First-principles data

compound & system & theory & remark & log10 of the rate constant in cm³ molecule⁻¹ s⁻¹ (100 °C, high-pressure limit) & log10 of the rate constant in cm³ molecule⁻¹ s⁻¹ (200 °C, high-pressure limit) & log10 of the rate constant in cm³ molecule⁻¹ s⁻¹ (300 °C, high-pressure limit) & log10 of the rate constant in cm³ molecule⁻¹ s⁻¹ (400 °C, high-pressure limit) \\
\hline
gas-phase formation of TaH$_{2}$(CH$_{3}$)Cl$_{2}$ and SiH$_{3}$CH$_{3}$ from TaH(CH$_{3}$)$_{2}$Cl$_{2}$ and SiH$_{4}$ via ligand exchange & - & transition-state theory with Eckart tunneling on r2SCAN-D4//ωB97X-D3(BJ) & not checked against measurements & -27.7 & -24.9 & -23.0 & -21.7 \\
the gas-phase abstraction Cu(acac)2 + Cl → Cu(CH3C(O)CHC(CH2)O)(acac) + HCl & acac: acetylacetonate & transition-state theory with Eckart tunneling on r2SCAN-D4//ωB97X-D3(BJ) & not checked against measurements & -9.4 & -9.4 & -9.3 & -9.3 \\